DD-PBE0 on HSE06 geometries run on c-silicon, defect pair of a substitutional gold dopant and an iron interstitial, charge +1, spin 1, about Cs symmetry, nucleus: Au with 4 Si at 2.33 to 2.49 Å and 1 Fe at 2.59 Å, part of the defect, 2.59 Å from the atom with the most spin (remark: transition-metal guests' couplings missed their lab check; may be spin-contaminated; the orbital term is left out, and may be large) finished: isotropic ¹⁹⁷Au hyperfine coupling a = 29.2 MHz, axial ¹⁹⁷Au hyperfine coupling b (A∥ = a + 2b) = -4.55 MHz
r2SCAN on HSE06 geometries run on wurtzite gallium nitride (P63mc), gold substitutional on gallium, charge 0, spin 1, about Cs symmetry, nucleus: Au with 4 N at 2.12 to 2.20 Å, part of the defect and with the most spin (remark: transition-metal guests' couplings missed their lab check; the ground state is unsure; the orbital term is left out, and may be large) finished: isotropic ¹⁹⁷Au hyperfine coupling a = -74.6 MHz, axial ¹⁹⁷Au hyperfine coupling b (A∥ = a + 2b) = -5.15 MHz